DFT-PBE predicts that KAg3Se2 (C2/m) (+2.4% biaxial strain in the (010) plane, other dimensions held) (remark: doubtful) has a N(E) within ~0.4 eV of E_F of 0.051 states/eV per atom.
LAK gives Rh2Al5 (P63/mmc, hexagonal) (under biaxial strain of +1.5% in the (10-10) plane) a N(E) within ~0.4 eV of E_F of 0.155 states/eV per atom.